First-principles data

HISS gives H_O in a-InMgO (In:Mg = 5:1) (remark: a learned potential made the glass; not checked against measurements) a SD over sites of the vacancy-filling reaction energy per H atom, H2 gas as source, charge 0 before and +1 after filling, E_F = E_CBM of 0.24 eV and a SD over sites of the vacancy-filling reaction energy per H atom, H2 gas as source, charge +2 before and +1 after filling, E_F = E_CBM of 0.55 eV. HISS gives H_O in a-InYO (In:Y = 5:1) (remark: a learned potential made the glass; not checked against measurements) a SD over sites of the vacancy-filling reaction energy per H atom, H2 gas as source, charge 0 before and +1 after filling, E_F = E_CBM of 0.41 eV and a SD over sites of the vacancy-filling reaction energy per H atom, H2 gas as source, charge +2 before and +1 after filling, E_F = E_CBM of 0.27 eV.